Simulation summary

formula, case, method, remark, Bader charge on Ge in the ground state [e], "Ge Bader charge (core-hole state, incl. hole charge) [e]"
germanium (100) surface in the 2×1 reconstruction with one chlorine atom bonded to each dimer atom, "surface Ge atom (bonded to 2 Ge, and to 2 O of the adsorbate; 3.6 Å below the adsorbate-free surface's top heavy atom) beside reacted RuO4 (inserted into a surface bond), coverage 0.78 per nm²", r2SCAN on r2SCAN+rVV10 geometries, other products may be lower, 1.04, 0.97